Formula; Space group; Case; Theory; Result
Ba2Cu2ThSe5; C2/m; T/K = 300; r²SCAN+rVV10; "lattice thermal conductivity 1.8 W/(m K); isotopically pure lattice thermal conductivity 1.9 W/(m K); lattice thermal conductivity in 100 nm grains 1.4 W/(m K); lattice thermal diffusivity 1.2 mm²/s; isochoric heat capacity 1.53 MJ/(m³ K); heat capacity weighted anharmonic linewidth percent of frequency 2.6"
Ho2SiO4S; Pbcm; T/K = 600; DFT (r2SCAN); "lattice thermal conductivity 2.0 W/(m K); isotopically pure lattice thermal conductivity 2.0 W/(m K); lattice thermal conductivity in 100 nm grains 1.7 W/(m K); lattice thermal diffusivity 0.71 mm²/s; isochoric heat capacity 2.75 MJ/(m³ K); heat capacity weighted anharmonic linewidth percent of frequency 4.0"
Ca2Mg2GeSi; P4mm; at 600 K; DFT (r2SCAN); "lattice thermal conductivity (a) 2.5 W/(m K); lattice thermal conductivity (b) 2.5 W/(m K); lattice thermal conductivity (c) 1.8 W/(m K)"
Al5C3N; P6_3/mmc; T/K = 600; DFT (r2SCAN); "lattice thermal conductivity 8.0 W/(m K); isotopically pure lattice thermal conductivity 8.0 W/(m K); lattice thermal conductivity in 100 nm grains 6.7 W/(m K); lattice thermal diffusivity 2.4 mm²/s; isochoric heat capacity 3.30 MJ/(m³ K); heat capacity weighted anharmonic linewidth percent of frequency 3.9"